Simulation summary

| compound | space group | theory | volume [Å³ per atom] |
|---|---|---|---|
| In3Na5O4 | Cm | MACE-MPA-0 (machine-learned potential) | 21.9 |